Computed values

| Compound | Space group | Case | Method | Remark | Result |
|---|---|---|---|---|---|
| B4N3P | Cm | (010) surface, 6.8 Å film | LAK | doubtful: it includes the strain energy of another functional's geometry | surface energy 0.95 J/m2 |
| Ni₃PtSi₄ | Pmc2₁ | Sn on the Si site (SnSi) (site 2 of 4), dopant: Sn, 6.25% | DFT (PBE) | - | density of states within about 0.4 eV of the Fermi level 0.283 states/eV per atom |
| NaBS2 | P21/c | (110) surface, 8.5 Å film | DFT-LDA | - | electron affinity 3.19 eV |
| (11-20) GaInS₃ surface | R3c | film thickness 12.9 Å | DFT (PBE) | - | electron affinity 4.91 eV |
| PdPtTe2 | P-3m1 | neutral Te-on-Pt antisite, 36-atom cell | DFT (PBE) | - | density of states within about 0.4 eV of the Fermi level 0.493 states/eV per atom |
| GaInO₃ | R3c | neutral antisite In on the Ga sublattice (InGa), 40-atom supercell, referenced to the pure elements | SevenNet-0 (machine-learned potential) | - | defect formation energy 0.82 eV |
| SnSi₅Ge₅C | Pm | - | DFT (PBEsol) | - | lattice constant a 6.659 Å; lattice constant b 3.821 Å; lattice constant c 9.525 Å |
| Ga₃PAs₂ | P3m1 | N on the P site (NP), 1 out of 4 | PBE+D3(BJ) | doubtful: it includes the strain energy of another functional's geometry | substitution energy 1.25 eV |